{"formula": "4H-SiC", "sg": "P63mc", "case": "vacancy of C next to interstitial H, in its lowest form at each charge", "xc": "r²SCAN", "remark": "not checked against measurements", "minimum eigenvalue of the elastic dipole tensor P(q = +3), electron chemical potential at the VBM (positive for a defect that expands the host) [eV]": -1.3, "elastic dipole P_mid (intermediate eigenvalue, positive for outward expansion of the crystal), charge +3, EF = VBM [eV]": 7.6, "maximum principal elastic dipole, charge +3, EF − E_VBM = 0 (positive for expansion) [eV]": 9.3}